Crystal, Theory, Remark, Result
single adatom of Ti at a step of type A (square microfacet) on Pt(111), transition-state theory on r2SCAN+rVV10 with PBEsol's prefactor, "this method missed its lab check on barriers; the program warned about an electronic state; the slab's magnetism may be an artefact; the prefactor is assumed, and may be tenfold off", "k_ex,down per path (T = 25 °C) 5.1e+10 s⁻¹; k_ex,down per path (T = 100 °C) 1.2e+11 s⁻¹"
isolated Zr adatom at a close-packed step edge of Ta(110), transition-state theory on r2SCAN+rVV10 with PBEsol's prefactor, "this method missed its lab check on barriers; the slab's magnetism may be an artefact; the prefactor is assumed, and may be tenfold off", "k_ex,down per path (T = 25 °C) 570 s⁻¹; k_ex,down per path (T = 100 °C) 46000 s⁻¹; k_ex,down per path (T = 250 °C) 6.7e+06 s⁻¹; k_ex,down per path (T = 400 °C) 1.1e+08 s⁻¹"
isolated Au atom adsorbed at the B-type ledge of Rh(111) (triangular microfacet geometry), transition-state theory on PBEsol, "the same calculation in r2SCAN+rVV10 missed its lab check on barriers; the prefactor is assumed, and may be tenfold off", "k_ex,down per path (T = 25 °C) 0.039 s⁻¹; k_ex,down per path (T = 100 °C) 20 s⁻¹; k_ex,down per path (T = 250 °C) 24000 s⁻¹; k_ex,down per path (T = 400 °C) 1.2e+06 s⁻¹"
single adatom of Cr at a step of type A (square microfacet) on Cu(111), transition-state theory on r2SCAN+rVV10, "this method missed its lab check on barriers; the prefactor is assumed, and may be tenfold off", "k_ex,down per path (T = 25 °C) 890 s⁻¹; k_ex,down per path (T = 100 °C) 61000 s⁻¹; k_ex,down per path (T = 250 °C) 7.6e+06 s⁻¹; k_ex,down per path (T = 400 °C) 1.1e+08 s⁻¹"